First-principles data

Ca2Pd2Sb(001) (space group C2/c), Sb-terminated, with Ca beneath / r2SCAN meta-GGA / work function φ: 4.1 eV